| Compound | System | Theory | Remark | Standard Gibbs energy change at 25 °C [kJ/mol] |
|---|---|---|---|---|
| aqueous conversion of [Cu(NH3)3(H2O)3]³⁺ (octahedral, singlet) to [Cu(NH3)3(H2O)2]³⁺ (square pyramidal, singlet) | stoichiometry completed with H₂O(l) | ωB97M-V/SMD//B3LYP-D4 with no outer waters | not checked against measurements | 6.9 |
| aqueous conversion of [Cd(CH2N5)(OH)(H2O)4] (distorted octahedral, singlet, ligand bound by 1 ring N) to [Cd(CH2N5)(OH)(H2O)3] (trigonal bipyramidal, singlet, ligand bound by 1 ring N) | balanced by liquid water; ligand, in any protonation state: 5-aminotetrazolate | r2SCAN-D4/SMD//B3LYP-D4 with no outer waters | not checked against measurements | 2.4 |
| aqueous conversion of [Zr(C4H4O5)(H2O)5]²⁺ (distorted capped trigonal prismatic, singlet, ligand bound by 1 alcohol O and 1 carboxyl O, protonated at carboxyl O) to [Zr(C4H4O5)(H2O)6]²⁺ (dodecahedral, singlet, ligand bound by 1 alcohol O and 1 carboxyl O, protonated at carboxyl O) | balanced by liquid water; ligand, in any protonation state: L-malate | LC-ωPBE-D3(BJ)/SMD//B3LYP-D4 with no outer waters | not checked against measurements | 9.1 |
| aqueous conversion of [La(HO2)2(OH)(H2O)3] (roughly dodecahedral, singlet, ligand bound by 2 O and 2 OH, protonated at coordinated O ×2) to [La(HO2)2(OH)(H2O)5] (capped square antiprismatic, singlet, ligand bound by 1 O and 2 OH, protonated at coordinated O ×2) | balanced by liquid water; ligand, in any protonation state: peroxide | r2SCAN-D4/SMD//B3LYP-D4 with no outer waters | not checked against measurements | 12.9 |
| aqueous conversion of [MoO(C2H4NO2)(OH)2(H2O)] (distorted octahedral, doublet, ligand bound by 1 amine N and 1 carboxyl O) to [MoO(C2H5NO2)(OH)3] (trigonal bipyramidal, doublet, ligand bound by 1 carboxyl O, protonated at amine N) | balanced by liquid water; ligand, in any protonation state: glycinate | LC-ωPBE-D3(BJ)/SMD//B3LYP-D4 with no outer waters | not checked against measurements | -0.4 |
| aqueous conversion of [MoO3(C6H5O3)(OH)]²⁻ (distorted octahedral, singlet, ligand bound by 1 carbonyl O and 1 phenolic O) to [MoO3(C6H5O3)(OH)(H2O)]²⁻ (octahedral, singlet, ligand bound by 1 phenolic O) | balanced by liquid water; ligand, in any protonation state: maltolate | PBE0-D3(BJ)/SMD//B3LYP-D4 with no outer waters | not checked against measurements | 17.0 |
| aqueous conversion of [Bi(C3H4N2)2(H2O)6]³⁺ (distorted dodecahedral, singlet, ligand bound by 2 ring N, protonated at ring N ×2) to [Bi(C3H4N2)2(H2O)4]³⁺ (octahedral, singlet, ligand bound by 2 ring N, protonated at ring N ×2) | balanced by liquid water; ligand, in any protonation state: pyrazole | ωB97M-V/SMD//B3LYP-D4 with no outer waters | not checked against measurements | 0.8 |
| aqueous conversion of [Ce(C6H6NO6)(H2O)5] (distorted capped square antiprismatic, doublet, ligand bound by 1 amine N and 3 carboxyl O) to [Ce(C6H6NO6)(H2O)2] (trigonal prismatic, doublet, ligand bound by 1 amine N and 3 carboxyl O) | balanced by liquid water; ligand, in any protonation state: nitrilotriacetate | r2SCAN-D4/SMD//B3LYP-D4 with no outer waters | not checked against measurements; Ce's f orbital was held fixed, which can move it by several kJ/mol | 10.9 |
| the aqueous conversion of [BiBr(H2O)7]²⁺ (dodecahedral, singlet) to [BiBr(H2O)6]²⁺ (pentagonal bipyramidal, singlet) | balanced by liquid water | LC-ωPBE-D3(BJ)/SMD//B3LYP-D4 with no outer waters | not checked against measurements | 4.2 |
| aqueous conversion of [V(C2O4)(H2O)4]⁺ (octahedral, triplet, ligand bound by 2 carboxyl O) to [V(C2O4)(H2O)5]⁺ (capped trigonal prismatic, triplet, ligand bound by 2 carboxyl O) | balanced by liquid water; ligand, in any protonation state: oxalate | ωB97M-V/SMD//B3LYP-D4 with 12 explicit outer waters and a learned potential's vibrations | not checked against measurements; unsure by about 10 kJ/mol | 10.0 |
| aqueous conversion of [Ce(NCS)(H2O)7]²⁺ (dodecahedral, doublet, ligand bound by 1 N) to [Ce(NCS)(H2O)8]²⁺ (capped square antiprismatic, doublet, ligand bound by 1 N) | balanced by liquid water; ligand, in any protonation state: thiocyanate | ωB97M-V/SMD//B3LYP-D4 with no outer waters | not checked against measurements | 0.2 |
| aqueous conversion of [Ce(C5H7O2)(H2O)6]³⁺ (square antiprismatic, singlet, ligand bound by 2 carbonyl O) to [Ce(C5H7O2)(H2O)8]³⁺ (bicapped square antiprismatic, singlet, ligand bound by 2 carbonyl O) | balanced by liquid water; ligand, in any protonation state: acetylacetonate | r2SCAN-D4/SMD//B3LYP-D4 with no outer waters | not checked against measurements | 24.5 |
| aqueous conversion of [Fe(C2H3O2)(OH)(H2O)4] (octahedral, quintet, ligand bound by 1 carboxyl O) to [Fe(C2H3O2)(OH)(H2O)3] (trigonal bipyramidal, quintet, ligand bound by 1 carboxyl O) | balanced by liquid water; ligand, in any protonation state: acetate | LC-ωPBE-D3(BJ)/SMD//B3LYP-D4 with no outer waters | not checked against measurements | -9.1 |
| the aqueous conversion of [Zn(C6H18N4)(H2O)2]²⁺ (octahedral, singlet, ligand bound by 4 amine N) to [Zn(C6H18N4)(H2O)]²⁺ (trigonal bipyramidal, singlet, ligand bound by 4 amine N) | balanced by liquid water; ligand, in any protonation state: triethylenetetramine | ωB97M-V/SMD//B3LYP-D4 with 12 explicit outer waters and a learned potential's vibrations | not checked against measurements; unsure by about 10 kJ/mol | 3.0 |
| the aqueous conversion of [ReO3(C3H3O4)(H2O)2] (distorted octahedral, singlet, ligand bound by 1 carboxyl O, protonated at carboxyl O) to [ReO3(C3H4O4)(OH)] (trigonal bipyramidal, singlet, ligand bound by 1 carboxyl O, protonated at carboxyl O ×2) | balanced by liquid water; ligand, in any protonation state: malonate | ωB97M-V/SMD//B3LYP-D4 with no outer waters | not checked against measurements | -11.5 |
| aqueous conversion of [Sr(C6H5O2)(H2O)7]⁺ (square antiprismatic, singlet, ligand bound by 1 phenolic O, protonated at phenolic O) to [Sr(C6H5O2)(H2O)6]⁺ (dodecahedral, singlet, ligand bound by 1 phenolic O and 1 phenolic OH, protonated at coordinated phenolic O) | balanced by liquid water; ligand, in any protonation state: catecholate | ωB97M-V/SMD//B3LYP-D4 with no outer waters | not checked against measurements | -5.4 |